Calculated properties

With HSE06, we obtain for As1 Cd2 Cu2 P1 (P-6m2, No. 187) (remark: doubtful: it includes the strain energy of another functional's geometry) a heat of formation of 0.0 eV atom⁻¹.
With HSE06, we obtain for Mn4Fe3Ni (P-4m2) a total magnetic moment per atom of 3.2 μ_B/atom.
With HSE06, we obtain for LiZn2GaS4 (I-42m) a heat of formation of -1.0 eV atom⁻¹.
Calculations on As2 Cu1 In3 Se2 (P-4m2, No. 115) with PBEsol yield an elastic modulus C44 of 31.58 GPa, a ν (Hill average) of 0.323, an isotropic aggregate V_P of 3.989 km s⁻¹, a S-wave velocity of the polycrystalline material of 2.041 km s⁻¹ and an elastic-constant Debye temperature T_D of 229.2 K.